Relaxed structures from a DFT study of these cases:
- an S vacancy with added Cl near the interface of amorphous HfO2 on monolayer WS2
- an S vacancy near the interface of amorphous HfO2 on monolayer WS2

They can include metastable forms and reference structures, such as a clean host or a free molecule. Learned potentials proposed many of the starting structures, and made any amorphous part.

A periodic cell (ClH8Hf46O96S31W16, charge +1), relaxed in r2SCAN+rVV10:
198
Lattice="12.6808 0 0 0 10.9819 0 0 0 19.6542" pbc="T T T"
S 3.809 1.349 1.547
S 10.167 1.347 1.519
S 0.66 1.351 1.53
S 5.398 4.109 1.525
S 8.566 4.092 1.507
S 11.76 4.083 1.516
S 0.668 6.837 1.52
S 10.169 6.833 1.479
S 6.97 6.858 1.507
S 2.249 9.601 1.535
S 5.383 9.612 1.548
S 8.589 9.623 1.511
S 11.773 9.595 1.488
S 6.968 1.359 1.553
S 2.24 4.093 1.563
S 3.798 6.863 1.563
W 10.186 8.667 3.041
W 2.225 0.44 3.118
W 5.376 0.435 3.109
W 8.589 0.441 3.073
W 11.753 0.426 3.083
W 0.649 3.173 3.111
W 3.831 3.181 3.117
W 6.984 3.216 3.076
W 10.158 3.187 3.082
W 2.234 5.929 3.117
W 5.402 5.942 3.095
W 8.572 5.939 3.052
W 11.751 5.925 3.067
W 0.657 8.669 3.078
W 3.817 8.682 3.122
W 6.987 8.69 3.075
S 10.156 1.353 4.641
S 8.579 4.126 4.635
S 11.736 4.112 4.649
S 10.154 6.842 4.603
S 7.004 6.862 4.636
S 8.605 9.565 4.596
S 11.753 9.566 4.622
S 0.622 1.338 4.665
S 3.806 1.355 4.687
Cl 6.992 1.366 4.723
S 2.24 4.096 4.685
S 5.417 4.12 4.662
S 0.638 6.843 4.658
S 3.826 6.845 4.679
S 2.218 9.581 4.675
S 5.415 9.587 4.677
H 8.326 10.098 6.732
H 10.362 7.437 7.128
O 1.688 2.045 7.224
H 8.252 3.441 7.195
O 11.265 2.583 7.324
O 11.06 10.649 7.265
O 11.286 7.518 7.396
O 8.319 10.837 7.35
H 5.494 5.442 7.451
O 5.914 6.317 7.549
Hf 9.928 1.21 7.606
O 0.789 4.779 7.613
O 2.836 6.64 7.621
O 4.524 3.891 7.783
O 3.502 9.805 7.826
O 8.147 2.806 7.925
O 1.096 9.789 7.966
Hf 2.292 0.53 8.335
O 4.365 1.105 8.267
Hf 0.243 2.868 8.35
Hf 2.792 4.748 8.279
O 10.2 4.987 8.358
Hf 11.843 9.294 8.427
O 6.761 8.988 8.489
Hf 11.976 5.826 8.586
Hf 2.449 8.229 8.648
Hf 5.778 2.607 8.685
Hf 5.17 10.216 8.867
O 0.489 7.523 9.062
O 6.694 0.694 9.267
O 0.224 1.123 9.304
Hf 6.396 7.052 9.274
O 8.306 6.444 9.442
O 9.886 8.858 9.422
Hf 8.283 10.072 9.438
O 9.68 0.717 9.487
O 2.173 3.209 9.58
O 6.666 4.416 9.57
Hf 8.797 4.413 9.643
O 4.49 8.097 9.585
O 12.468 4.269 9.915
O 2.896 5.57 10.158
O 2.356 0.193 10.334
O 12.316 9.71 10.374
O 5.132 2.557 10.543
O 11.379 6.558 10.46
O 10.315 3.201 10.601
O 2.249 8.298 10.78
O 4.981 10.586 10.798
O 7.63 8.554 10.869
O 7.748 2.671 11.035
Hf 9.403 7.366 10.964
O 5.695 6.24 11.107
Hf 0.354 0.537 11.207
Hf 0.076 7.942 11.196
Hf 3.81 6.978 11.323
O 8.066 10.944 11.341
Hf 9.502 1.585 11.362
Hf 2.13 4.008 11.448
O 9.447 5.351 11.403
Hf 6.291 1.084 11.454
Hf 6.037 4.182 11.576
Hf 11.393 4.686 11.658
Hf 3.228 10.198 11.876
O 0.713 5.453 11.973
O 0.982 2.321 12.101
O 11.239 0.773 12.236
O 10.831 8.277 12.151
O 4.073 4.288 12.287
O 4.434 8.614 12.503
O 1.265 10.259 12.508
Hf 7.457 9.312 12.788
O 8.475 7.409 13.01
O 3.735 0.645 13.068
O 6.047 2.46 13.062
O 7.391 4.7 13.054
O 0.705 7.902 13.055
O 2.955 6.574 13.167
O 6.331 10.895 13.207
O 9.002 1.711 13.336
O 11.501 3.59 13.388
O 9.152 9.845 13.554
O 1.985 4.04 13.692
O 11.39 6.162 13.656
Hf 0.994 6.089 14.007
Hf 10.262 7.953 14.085
Hf 10.379 0.374 14.177
Hf 0.531 2.611 14.16
O 5.223 5.974 14.216
Hf 7.735 3.042 14.306
Hf 7.256 6.306 14.414
Hf 4.232 7.773 14.357
O 6.39 8.339 14.419
Hf 0.813 9.47 14.404
Hf 5.094 0.911 14.471
Hf 3.843 4.485 14.458
O 11.452 9.596 14.593
O 0.916 0.564 14.692
O 2.769 9.129 14.859
O 3.992 2.529 15.159
Hf 10.768 4.798 15.184
O 9.195 6.186 15.152
O 0.144 4.582 15.339
O 11.646 1.783 15.381
O 0.599 7.551 15.399
O 9.385 3.293 15.492
O 7.014 4.55 15.538
O 2.642 5.833 15.498
O 6.724 1.812 15.558
O 4.92 10.325 15.703
O 9.381 0.563 15.852
O 9.103 8.739 15.914
O 1.474 2.619 16.134
O 11.188 6.602 16.39
O 4.454 7.819 16.389
O 7.054 6.95 16.501
O 4.495 4.524 16.636
Hf 6.298 8.918 16.608
Hf 0.488 0.746 16.743
O 0.853 9.695 16.67
Hf 3.107 9.534 16.872
Hf 10.425 2.121 17.067
Hf 3.442 2.489 17.124
Hf 9.369 7.13 17.122
O 11.031 4.128 17.184
O 7.282 10.551 17.22
O 2.551 0.557 17.332
Hf 0.433 4.013 17.31
Hf 0.032 7.756 17.257
O 11.274 0.149 17.448
Hf 6.401 5.095 17.351
Hf 9.461 10.202 17.392
Hf 6.955 1.587 17.522
Hf 3.012 6.014 17.463
O 2.28 7.938 17.837
O 0.826 5.953 17.87
O 5.012 1.601 17.958
O 12.433 2.246 18.044
O 10.801 8.477 17.967
O 2.455 4.027 18.085
O 8.95 1.316 18.239
O 7.03 3.468 18.188
O 4.864 9.454 18.178
O 8.38 5.686 18.267
O 8.144 8.517 18.289
O 4.882 6.142 18.549
H 5.064 10.335 18.531
H 8.762 4.87 18.609
H 5.038 7.013 18.936
H 8.008 8.267 19.207

A periodic cell (ClH8Hf46O96S31W16, charge -1), relaxed in r2SCAN+rVV10:
198
Lattice="12.6808 0 0 0 10.9819 0 0 0 19.6542" pbc="T T T"
S 6.835 1.546 1.334
S 3.666 1.536 1.448
S 5.271 4.282 1.437
S 6.838 7.041 1.447
S 8.446 9.832 1.427
S 0.495 1.547 1.494
S 10.016 1.545 1.473
S 2.075 4.292 1.504
S 8.418 4.273 1.458
S 11.6 4.282 1.491
S 0.502 7.035 1.482
S 10.012 7.027 1.459
S 3.653 7.057 1.488
S 2.088 9.795 1.477
S 5.235 9.824 1.458
S 11.609 9.795 1.461
W 2.087 0.637 3.047
W 11.587 0.623 3.049
W 5.319 0.682 2.963
W 8.351 0.678 2.952
W 6.838 3.299 2.951
W 3.698 3.364 3.02
W 9.991 3.368 3.046
W 5.262 6.123 3.013
W 8.41 6.117 3.014
W 11.592 6.122 3.042
W 0.504 8.869 3.034
W 3.678 8.889 3.041
W 6.84 8.903 2.984
W 10.008 8.878 3.002
W 0.497 3.369 3.07
W 2.094 6.126 3.055
S 5.306 4.248 4.55
S 8.383 9.845 4.525
S 0.485 1.531 4.615
S 3.742 1.543 4.569
S 9.907 1.528 4.594
S 8.364 4.239 4.568
S 2.123 4.281 4.614
S 11.575 4.296 4.616
S 0.505 7.038 4.608
S 3.703 7.045 4.6
S 9.976 7.045 4.574
S 6.837 7.069 4.563
S 2.092 9.789 4.611
S 11.586 9.759 4.577
S 5.306 9.862 4.564
Cl 6.515 1.722 6.295
H 7.711 0.065 7.007
H 10.563 7.325 6.968
O 1.731 1.894 7.22
O 11.416 2.521 7.291
H 8.559 3.262 7.276
O 11.236 10.562 7.318
H 5.561 5.375 7.418
O 11.428 7.402 7.391
O 8.548 10.722 7.38
Hf 10.102 1.135 7.649
O 0.846 4.697 7.614
O 5.946 6.255 7.569
O 2.879 6.611 7.564
O 4.517 3.857 7.751
O 3.551 9.69 7.854
O 1.156 9.637 8.028
O 8.621 2.752 8.1
Hf 2.831 4.744 8.241
Hf 0.358 2.778 8.339
Hf 2.301 0.389 8.352
O 4.302 1.003 8.402
O 10.312 4.93 8.43
O 6.798 8.949 8.483
Hf 11.896 9.166 8.465
Hf 5.711 2.501 8.569
Hf 12.063 5.744 8.614
Hf 2.521 8.119 8.71
Hf 5.197 10.141 8.906
O 0.569 7.407 9.139
O 6.738 0.597 9.269
O 0.293 1.053 9.334
Hf 6.45 7.033 9.256
O 9.938 8.737 9.422
Hf 8.366 10.005 9.411
O 9.835 0.588 9.537
O 2.279 3.158 9.541
O 6.729 4.215 9.504
O 8.326 6.319 9.462
Hf 8.855 4.292 9.641
O 4.536 8.01 9.629
O 12.653 4.19 10.012
O 2.855 5.587 10.103
O 2.384 0.06 10.362
O 12.372 9.605 10.413
O 5.179 2.455 10.549
O 11.414 6.47 10.475
O 10.417 3.115 10.619
O 7.674 8.472 10.85
O 5.029 10.501 10.838
O 2.317 8.192 10.876
O 5.769 6.133 11.04
Hf 9.437 7.264 10.957
O 7.836 2.598 11.083
Hf 0.401 0.432 11.229
Hf 0.135 7.824 11.24
O 8.134 10.862 11.329
Hf 6.351 1.018 11.42
Hf 9.571 1.502 11.367
Hf 2.043 3.977 11.359
O 9.496 5.257 11.441
Hf 3.876 6.803 11.383
Hf 6.065 4.081 11.506
Hf 11.426 4.621 11.675
Hf 3.268 10.057 11.879
O 0.731 5.493 11.994
O 1.01 2.254 12.089
O 4.065 4.378 12.182
O 10.862 8.184 12.157
O 11.297 0.696 12.274
O 4.536 8.497 12.486
O 1.311 10.184 12.548
Hf 7.494 9.249 12.763
O 6.051 2.4 13.049
O 7.393 4.634 13.034
O 8.503 7.338 12.998
O 3.742 0.492 13.117
O 0.721 7.851 13.113
O 6.389 10.845 13.198
O 9.051 1.632 13.348
O 2.99 6.54 13.251
O 11.546 3.536 13.401
O 2.003 3.992 13.644
O 9.187 9.772 13.551
O 11.429 6.106 13.7
Hf 1.02 6.034 14.043
Hf 10.285 7.892 14.079
Hf 10.417 0.3 14.19
Hf 0.569 2.55 14.153
O 5.256 5.934 14.211
Hf 7.761 2.974 14.277
Hf 3.856 4.456 14.416
Hf 7.296 6.233 14.396
Hf 4.308 7.756 14.368
O 6.457 8.281 14.424
Hf 0.845 9.409 14.437
Hf 5.127 0.844 14.451
O 11.482 9.521 14.61
O 0.947 0.502 14.702
O 2.803 9.057 14.873
O 4.025 2.491 15.107
Hf 10.797 4.737 15.209
O 9.238 6.142 15.155
O 0.175 4.511 15.349
O 11.68 1.723 15.376
O 0.632 7.483 15.448
O 6.767 1.751 15.547
O 9.414 3.235 15.482
O 7.061 4.486 15.519
O 2.635 5.7 15.535
O 4.971 10.23 15.669
O 9.416 0.497 15.858
O 9.134 8.685 15.924
O 1.516 2.562 16.12
O 4.498 7.745 16.396
O 11.227 6.509 16.456
O 7.095 6.882 16.492
O 4.54 4.462 16.614
Hf 6.354 8.851 16.611
Hf 0.533 0.688 16.747
O 0.889 9.636 16.694
Hf 3.153 9.469 16.879
Hf 10.463 2.054 17.064
Hf 3.488 2.446 17.083
Hf 9.405 7.079 17.133
O 11.07 4.049 17.191
O 7.32 10.492 17.217
O 2.602 0.497 17.299
Hf 0.479 3.951 17.315
Hf 6.44 5.033 17.334
Hf 0.071 7.688 17.3
O 11.315 0.093 17.445
Hf 9.497 10.148 17.41
Hf 6.992 1.528 17.517
Hf 3.053 5.943 17.478
O 2.319 7.872 17.834
O 5.044 1.539 17.902
O 0.87 5.882 17.903
O 12.483 2.184 18.036
O 10.836 8.434 17.968
O 2.502 3.954 18.078
O 8.99 1.249 18.226
O 7.075 3.409 18.158
O 8.413 5.622 18.241
O 4.912 9.389 18.157
O 8.175 8.457 18.288
O 4.919 6.058 18.535
H 8.786 4.833 18.649
H 5.114 10.25 18.552
H 5.082 6.867 19.034
H 8.018 8.24 19.212

A periodic cell (ClH8Hf46O96S31W16, charge -3), relaxed in r2SCAN+rVV10:
198
Lattice="12.6808 0 0 0 10.9819 0 0 0 19.6542" pbc="T T T"
S 6.872 1.56 1.276
S 3.648 1.604 1.403
S 10.099 1.607 1.415
S 5.264 4.334 1.405
S 10.028 7.042 1.428
S 6.853 7.07 1.42
S 8.486 9.825 1.366
S 11.643 9.836 1.433
S 0.521 1.597 1.477
S 8.416 4.278 1.463
S 11.606 4.33 1.465
S 2.059 4.363 1.465
S 0.513 7.093 1.459
S 3.671 7.114 1.462
S 2.111 9.854 1.459
S 5.263 9.903 1.454
W 8.452 0.704 2.84
W 5.295 0.857 2.934
W 6.722 3.281 2.94
W 6.876 8.939 2.939
W 2.11 0.7 3.029
W 11.612 0.67 3.021
W 0.503 3.429 3.046
W 3.666 3.437 2.982
W 10.025 3.38 3.018
W 8.422 6.142 2.985
W 2.104 6.184 3.028
W 5.269 6.163 2.987
W 11.606 6.165 3.02
W 0.53 8.922 3.012
W 3.699 8.946 3.011
W 10.039 8.9 2.957
S 8.418 9.903 4.448
S 8.331 4.238 4.52
S 5.269 4.286 4.548
S 6.854 7.111 4.525
S 11.602 9.8 4.544
S 5.335 9.961 4.503
S 9.904 1.542 4.573
S 0.501 1.588 4.591
S 3.746 1.643 4.574
S 2.117 4.348 4.591
S 11.579 4.34 4.593
S 0.52 7.092 4.584
S 3.721 7.103 4.573
S 9.985 7.079 4.55
S 2.122 9.845 4.587
Cl 6.563 1.745 6.352
H 7.992 10.253 6.711
H 10.697 7.357 6.806
O 1.715 1.916 7.263
O 11.371 2.5 7.335
H 8.466 3.268 7.275
H 5.546 5.383 7.373
O 11.466 7.431 7.391
O 8.562 10.584 7.411
O 11.264 10.622 7.355
Hf 10.012 1.138 7.535
O 0.822 4.687 7.635
O 5.935 6.248 7.577
O 2.867 6.597 7.6
O 4.506 3.854 7.792
O 3.548 9.694 7.878
O 8.615 2.79 8.108
O 1.158 9.647 8.056
Hf 2.811 4.723 8.251
Hf 2.3 0.405 8.37
O 4.303 1.006 8.417
Hf 0.314 2.774 8.361
O 10.32 4.946 8.447
O 6.792 8.923 8.498
Hf 11.889 9.199 8.467
Hf 5.72 2.495 8.554
Hf 12.063 5.765 8.615
Hf 2.517 8.122 8.721
Hf 5.204 10.143 8.904
O 0.57 7.413 9.167
O 6.734 0.58 9.298
Hf 6.442 7.003 9.263
O 0.305 1.055 9.366
Hf 8.355 9.989 9.422
O 9.745 0.63 9.467
O 6.728 4.232 9.52
O 8.331 6.326 9.471
O 9.952 8.743 9.461
O 2.269 3.153 9.574
Hf 8.857 4.298 9.641
O 4.534 7.992 9.639
O 12.644 4.195 10.025
O 2.85 5.575 10.124
O 2.392 0.069 10.384
O 12.372 9.615 10.428
O 11.414 6.473 10.491
O 5.191 2.445 10.56
O 10.414 3.119 10.625
O 5.027 10.484 10.844
O 2.319 8.2 10.884
O 7.67 8.463 10.87
Hf 9.44 7.267 10.972
O 7.831 2.592 11.083
O 5.765 6.123 11.063
Hf 0.41 0.435 11.248
Hf 0.127 7.836 11.249
Hf 9.563 1.492 11.336
O 8.136 10.853 11.349
Hf 6.348 1.006 11.426
Hf 2.051 3.978 11.38
Hf 3.876 6.807 11.38
Hf 6.068 4.066 11.516
O 9.496 5.26 11.452
Hf 11.425 4.623 11.68
Hf 3.271 10.056 11.893
O 0.724 5.486 12.012
O 1.011 2.252 12.114
O 4.066 4.345 12.201
O 10.863 8.185 12.175
O 11.285 0.692 12.253
O 4.534 8.494 12.496
O 1.315 10.178 12.562
Hf 7.49 9.241 12.779
O 7.399 4.617 13.042
O 8.506 7.332 13.014
O 3.751 0.482 13.136
O 6.057 2.384 13.066
O 0.726 7.85 13.122
O 2.985 6.531 13.24
O 6.384 10.833 13.215
O 9.051 1.634 13.333
O 11.547 3.54 13.411
O 9.184 9.767 13.56
O 1.999 3.994 13.665
O 11.428 6.11 13.719
Hf 1.016 6.035 14.055
Hf 10.281 7.891 14.103
Hf 10.41 0.305 14.18
Hf 0.564 2.554 14.17
O 5.256 5.923 14.201
Hf 7.756 2.955 14.297
Hf 3.856 4.449 14.429
Hf 7.294 6.221 14.401
Hf 4.296 7.737 14.374
O 6.447 8.269 14.43
Hf 5.135 0.835 14.479
Hf 0.843 9.406 14.452
O 11.482 9.528 14.604
O 0.942 0.502 14.706
O 2.801 9.051 14.886
O 4.013 2.478 15.108
Hf 10.793 4.733 15.22
O 9.235 6.127 15.166
O 11.672 1.721 15.376
O 0.174 4.516 15.365
O 9.415 3.226 15.48
O 7.05 4.477 15.516
O 2.641 5.725 15.529
O 0.611 7.486 15.457
O 6.763 1.741 15.581
O 4.959 10.228 15.704
O 9.419 0.485 15.848
O 9.147 8.663 15.917
O 1.498 2.561 16.128
O 4.49 7.729 16.386
O 11.22 6.501 16.475
O 7.096 6.864 16.483
O 4.531 4.46 16.594
Hf 6.349 8.825 16.642
O 0.882 9.635 16.699
Hf 0.522 0.686 16.753
Hf 3.161 9.474 16.895
Hf 10.45 2.046 17.07
Hf 3.472 2.452 17.087
O 11.061 4.042 17.192
Hf 9.398 7.068 17.152
O 7.318 10.482 17.177
O 2.591 0.495 17.294
Hf 0.466 3.951 17.334
Hf 6.443 5.02 17.342
Hf 0.062 7.69 17.318
O 11.308 0.086 17.435
Hf 9.485 10.144 17.412
Hf 3.05 5.952 17.483
Hf 6.961 1.5 17.575
O 2.307 7.873 17.823
O 5.012 1.564 17.904
O 0.863 5.886 17.899
O 12.468 2.177 18.032
O 10.819 8.434 17.968
O 7.097 3.392 18.122
O 2.492 3.965 18.063
O 8.983 1.216 18.212
O 8.388 5.624 18.247
O 4.914 9.286 18.173
O 8.142 8.453 18.259
O 4.917 6.035 18.508
H 8.722 4.921 18.821
H 5.117 9.948 18.851
H 5.074 6.729 19.161
H 7.991 8.317 19.202

A periodic cell (ClH8Hf46O96S31W16, charge -3), relaxed in r2SCAN+rVV10:
198
Lattice="12.6808 0 0 0 10.9819 0 0 0 19.6542" pbc="T T T"
S 6.627 1.19 1.302
S 3.409 1.181 1.386
S 5.082 3.915 1.413
S 5.009 9.37 1.407
S 0.259 1.196 1.507
S 9.826 1.205 1.513
S 1.859 3.93 1.478
S 8.261 3.965 1.45
S 11.413 3.97 1.486
S 0.28 6.71 1.494
S 3.431 6.671 1.457
S 6.659 6.689 1.456
S 9.806 6.728 1.5
S 1.843 9.435 1.473
S 8.21 9.525 1.531
S 11.369 9.469 1.524
W 5.059 0.252 2.844
W 6.743 2.931 2.938
W 1.875 0.287 3.026
W 8.142 0.504 3.02
W 3.49 2.986 2.976
W 5.064 5.749 2.983
W 1.881 5.763 3.035
W 8.222 5.776 3.04
W 3.452 8.511 3.012
W 6.571 8.524 3
W 11.38 0.299 3.102
W 0.298 3.031 3.066
W 9.834 3.059 3.052
W 11.389 5.797 3.061
W 0.283 8.53 3.062
W 9.789 8.551 3.065
S 3.576 1.161 4.515
S 5.135 3.85 4.5
S 5.051 9.515 4.544
S 8.116 9.562 4.535
S 0.315 1.203 4.632
S 1.946 3.922 4.586
S 8.194 3.89 4.597
S 11.405 3.979 4.623
S 0.316 6.688 4.616
S 3.499 6.666 4.568
S 6.609 6.694 4.563
S 9.774 6.709 4.625
S 1.895 9.44 4.6
S 11.373 9.433 4.631
S 9.719 1.262 4.667
Cl 6.265 1.163 6.482
H 8.158 10.165 6.707
H 10.672 7.477 6.901
O 1.683 2.024 7.225
H 8.484 3.449 7.168
O 11.331 10.753 7.348
O 11.334 2.614 7.368
H 5.602 5.582 7.39
O 11.49 7.554 7.412
O 8.645 10.6 7.418
Hf 10.024 1.208 7.521
O 0.863 4.788 7.629
O 6.074 6.407 7.586
O 2.9 6.688 7.602
O 4.614 4.029 7.761
O 3.641 9.846 7.932
O 8.422 2.923 7.986
O 1.238 9.773 8.055
Hf 2.869 4.809 8.244
Hf 2.349 0.566 8.373
Hf 0.314 2.88 8.353
O 10.386 5.027 8.419
O 4.283 1.297 8.472
O 6.825 9.085 8.536
Hf 11.985 9.331 8.464
Hf 5.869 2.714 8.569
Hf 12.125 5.885 8.602
Hf 5.367 10.541 8.609
Hf 2.616 8.227 8.728
O 0.642 7.525 9.146
O 6.864 0.857 9.311
Hf 6.488 7.169 9.298
O 0.334 1.172 9.372
Hf 8.428 10.081 9.445
O 9.769 0.759 9.454
O 2.304 3.233 9.543
O 6.785 4.402 9.539
O 8.408 6.443 9.468
O 10.025 8.868 9.477
Hf 8.913 4.426 9.618
O 4.535 7.864 9.634
O 0.037 4.306 10.033
O 2.89 5.638 10.123
O 2.423 0.207 10.364
O 12.451 9.716 10.43
O 5.255 2.621 10.528
O 11.475 6.574 10.474
O 10.472 3.234 10.593
O 5.108 10.581 10.623
O 2.388 8.298 10.882
O 7.748 8.569 10.87
Hf 9.509 7.37 10.973
O 7.891 2.742 11.081
O 5.893 6.256 11.141
Hf 0.207 7.925 11.235
Hf 0.483 0.537 11.252
Hf 9.601 1.622 11.324
Hf 2.083 4.08 11.35
O 8.174 10.979 11.34
Hf 6.352 1.114 11.383
O 9.554 5.36 11.439
Hf 3.961 6.844 11.387
Hf 6.154 4.205 11.541
Hf 11.482 4.728 11.672
Hf 3.391 10.158 11.773
O 0.786 5.613 12.005
O 1.061 2.362 12.109
O 11.336 0.806 12.227
O 4.138 4.528 12.192
O 10.942 8.288 12.163
O 4.632 8.602 12.453
O 1.454 10.3 12.548
Hf 7.568 9.365 12.768
O 3.921 0.635 12.956
O 6.13 2.515 13.044
O 8.588 7.448 13.015
O 7.487 4.746 13.063
O 0.789 7.969 13.109
O 6.45 10.946 13.173
O 9.122 1.763 13.324
O 3.061 6.669 13.301
O 11.608 3.654 13.401
O 9.264 9.891 13.54
O 2.069 4.118 13.638
O 11.494 6.223 13.722
Hf 1.086 6.156 14.053
Hf 10.364 8.011 14.089
Hf 10.49 0.429 14.153
Hf 0.638 2.681 14.159
O 5.329 6.075 14.234
Hf 7.832 3.078 14.282
Hf 5.193 0.967 14.422
Hf 3.915 4.607 14.435
Hf 7.374 6.348 14.413
Hf 4.4 7.918 14.354
O 6.55 8.401 14.436
Hf 0.925 9.533 14.417
O 11.565 9.661 14.576
O 1.03 0.629 14.684
O 2.864 9.164 14.876
O 4.07 2.598 15.074
Hf 10.862 4.85 15.224
O 9.31 6.249 15.177
O 11.753 1.834 15.363
O 0.238 4.623 15.353
O 0.669 7.607 15.445
O 6.822 1.853 15.54
O 9.485 3.34 15.483
O 7.129 4.596 15.524
O 2.667 5.792 15.571
O 5.029 10.317 15.592
O 9.495 0.607 15.824
O 9.259 8.777 15.897
O 1.583 2.683 16.116
O 4.561 7.865 16.398
O 11.296 6.593 16.498
O 7.175 7.001 16.505
O 4.606 4.568 16.582
Hf 6.404 8.959 16.622
Hf 0.601 0.803 16.735
O 0.95 9.753 16.683
Hf 3.207 9.581 16.873
Hf 10.532 2.159 17.056
Hf 3.552 2.565 17.063
O 7.397 10.6 17.143
O 11.143 4.144 17.193
Hf 9.478 7.188 17.158
O 2.664 0.612 17.265
Hf 0.551 4.063 17.324
Hf 6.517 5.135 17.343
Hf 0.14 7.801 17.309
O 11.384 0.205 17.426
Hf 9.572 10.256 17.368
Hf 7.045 1.619 17.524
Hf 3.116 6.055 17.507
O 2.373 7.988 17.823
O 5.089 1.618 17.86
O 0.942 5.994 17.909
O 12.562 2.287 18.025
O 10.914 8.551 17.957
O 7.115 3.494 18.143
O 2.575 4.065 18.072
O 4.963 9.605 18.106
O 9.05 1.354 18.187
O 8.484 5.695 18.221
O 8.261 8.593 18.265
O 4.993 6.12 18.513
H 5.125 10.49 18.473
H 8.842 4.961 18.735
H 8.154 8.624 19.231
H 5.178 6.673 19.282
